{"formula": "Sn1 Ta5", "sg": "Cmmm", "xc": "r2SCAN", "density of states within about 0.2 eV of the Fermi level [states/eV per atom]": 0.627}
{"formula": "MgZr2Mo", "sg": "P4/mmm", "xc": "AM05", "density of states within about 0.2 eV of the Fermi level [states/eV per atom]": 0.974, "mean Fermi velocity [10⁵ m/s]": 3.170}
{"formula": "Cu3 Ni1 Ti2", "sg": "Cmmm", "case": "using the Ti2Cu3Al cell parameters", "xc": "PBEsol", "density of states within about 0.2 eV of the Fermi level [states/eV per atom]": 1.028, "spin polarisation near the Fermi level [%]": 18.54, "largest spin moment on one atom [μB]": 0.503}
{"formula": "D019 WCo3", "xc": "MS1", "density of states within about 0.2 eV of the Fermi level [states/eV per atom]": 0.580, "spin polarisation near the Fermi level [%]": 23.43, "largest spin moment on one atom [μB]": 0.700}
{"formula": "Ce1 Ni2 P2", "sg": "I4/mmm", "case": "(100) plane strained biaxially by +0.8%", "xc": "PBEsol", "remark": "doubtful: the average over energy may be far from the value at the Fermi level itself, and can even change the other way", "density of states within about 0.2 eV of the Fermi level [states/eV per atom]": 1.079}
{"formula": "A15 V3Pd", "case": "under +3.38% shear between [001] and [110]", "xc": "WC", "density of states within about 0.2 eV of the Fermi level [states/eV per atom]": 1.613}
{"formula": "C2 Mo2 V1", "sg": "R-3m", "xc": "LDA (VWN)", "density of states within about 0.2 eV of the Fermi level [states/eV per atom]": 0.554}
{"formula": "Fe1 Ga2 Ir1 La1", "sg": "I-4m2", "case": "using the LaFeIrSi2 cell parameters", "xc": "PBEsol", "density of states within about 0.2 eV of the Fermi level [states/eV per atom]": 0.947, "spin polarisation near the Fermi level [%]": -52.27, "largest spin moment on one atom [μB]": 1.603}
{"formula": "Ba2 S4 Tc1", "sg": "I4/mmm", "xc": "r2SCAN", "density of states within about 0.2 eV of the Fermi level [states/eV per atom]": 0.433}
{"formula": "Hf5 S3 Te1", "sg": "Cm", "xc": "PBEsol", "density of states within about 0.2 eV of the Fermi level [states/eV per atom]": 0.484}
{"formula": "Ag3 F3 O3 Se1", "sg": "R3", "xc": "AM05", "density of states within about 0.2 eV of the Fermi level [states/eV per atom]": 0.841}
{"formula": "F6 Rh1 Zn1", "sg": "R-3", "xc": "AM05", "density of states within about 0.2 eV of the Fermi level [states/eV per atom]": 0.827, "spin polarisation near the Fermi level [%]": -91.62, "largest spin moment on one atom [μB]": 0.627}
{"formula": "Sr2AuAl", "sg": "Amm2", "xc": "mBEEF", "density of states within about 0.2 eV of the Fermi level [states/eV per atom]": 0.704, "mean Fermi velocity [10⁵ m/s]": 4.164}
{"formula": "Bi2 Cd4 O1", "sg": "I4/mmm", "case": "using the Ca4Bi2O cell parameters", "xc": "PBEsol", "density of states within about 0.2 eV of the Fermi level [states/eV per atom]": 0.426}
{"formula": "Ag1 Hf1 Zr2", "sg": "P4/mmm", "case": "(110) plane strained biaxially by +1%", "xc": "AM05", "density of states within about 0.2 eV of the Fermi level [states/eV per atom]": 0.840, "mean Fermi velocity [10⁵ m/s]": 2.695}
{"formula": "Ga4 Mn5 Zn1", "sg": "P4/mmm", "case": "(001) plane strained biaxially by +0.8%", "xc": "PBEsol", "density of states within about 0.2 eV of the Fermi level [states/eV per atom]": 0.536, "spin polarisation near the Fermi level [%]": -34.16, "largest spin moment on one atom [μB]": 2.572, "energy relative to the unstrained cell [meV/atom]": 0.964, "mean in-plane stress, positive in tension [GPa]": 1.457}
{"formula": "rhombohedral phosphorus", "xc": "HSE12s", "density of states within about 0.2 eV of the Fermi level [states/eV per atom]": 0.122}
{"formula": "Co1 Ge1 V1", "sg": "P63mc", "xc": "AM05", "density of states within about 0.2 eV of the Fermi level [states/eV per atom]": 0.376}
{"formula": "1T-niobium disulfide", "case": "-0.5% axial strain in the [0001] direction", "xc": "r2SCAN+D3(BJ)", "density of states within about 0.2 eV of the Fermi level [states/eV per atom]": 0.599, "mean Fermi velocity [10⁵ m/s]": 4.534}
{"formula": "Ag1 Pd2 Sr2", "sg": "Immm", "xc": "r2SCAN", "density of states within about 0.2 eV of the Fermi level [states/eV per atom]": 0.307, "shear modulus (Hill average) [GPa]": 22.51, "Young's modulus (Hill average) [GPa]": 59.92, "Poisson's ratio (Hill average)": 0.331, "longitudinal speed of sound in a polycrystal [km/s]": 3.636, "transverse speed of sound in a polycrystal [km/s]": 1.827}
{"formula": "Ge1 Pt4 Te5", "sg": "R-3m", "case": "under biaxial strain of +2.4% in the (11-20) plane, other dimensions fixed", "xc": "r2SCAN", "density of states within about 0.2 eV of the Fermi level [states/eV per atom]": 0.484, "energy relative to the unstrained cell [meV/atom]": 17.52, "mean in-plane stress, positive in tension [GPa]": 4.931}
{"formula": "delta-SnAu", "xc": "HSE06", "density of states within about 0.2 eV of the Fermi level [states/eV per atom]": 0.293, "mean Fermi velocity [10⁵ m/s]": 13.11}
{"formula": "S3 Se1 V1 Zr1", "sg": "Pm", "case": "+1.5% axial strain in the [010] direction", "xc": "vdW-DF", "density of states within about 0.2 eV of the Fermi level [states/eV per atom]": 0.566, "spin polarisation near the Fermi level [%]": 90.81, "largest spin moment on one atom [μB]": 1.188}
{"formula": "VIrSe4", "sg": "C2/m", "xc": "rev-vdW-DF2", "density of states within about 0.2 eV of the Fermi level [states/eV per atom]": 0.907, "spin polarisation near the Fermi level [%]": 35.71, "largest spin moment on one atom [μB]": 1.045}